Calculated properties

formula & symmetry & case & method & result \\
\hline
BN & - & nanosheet, biaxial strain ε∥ = +1.6% & HSE06 hybrid DFT & ionization potential 6.62 eV \\
GeSi3Sn4 & Pm, No. 6 & -1% [010] uniaxial strain & DFT (PBE) & density of states within about 0.2 eV of the Fermi level 0.084 states/eV per atom; energy relative to the unstrained cell 0.718 meV/atom; uniaxial stress, positive in tension -0.737 GPa \\